{"compound": "a bilayer of WSSe (S-W-Se from the bottom) on MoSe2 in AbA BaB stacking", "system": "sites lettered from the bottom, anions in capitals, strained to a common lattice", "method": "rev-vdW-DF2 with spin-orbit coupling", "remark": "not checked against measurements", "Ev(K) vs. top-surface vacuum level [eV]": -4.739, "contribution of layer 1 from the bottom to the valence band maximum [%]": 100, "contribution of layer 2 from the bottom to the valence band maximum [%]": 0.00, "CB edge position (K point) vs. top vacuum level [eV]": -3.722, "wavefunction weight on layer 1 from the bottom at the conduction band edge Ec [%]": 0.00, "wavefunction weight on layer 2 from the bottom at the conduction band edge Ec [%]": 100}
{"compound": "low-density a-InGaZnO4 (ρ = 4.75 g/cm³)", "system": "O atom (bonded to 2 In and 1 Ga; 3.99 Å from the defect) at an O vacancy holding one H (charge +1; as H on metal; the missing O was bonded to 1 Ga and 2 Zn; nearest metals Ga at 1.8 Å, Zn at 2.1 Å, Zn at 2.8 Å, In at 3.1 Å and Ga at 3.7 Å)", "method": "r²SCAN", "remark": "such values missed their lab check; a learned potential made the glass", "NQCC C_Q for ¹⁷O [MHz]": 4.19, "quadrupolar asymmetry": 0.63}